Simulation summary

formula, symmetry, method, net moment [μB/atom]
titanium niobium silicide (Ti2NbSi), I-4, GGA-PBEsol, 0.0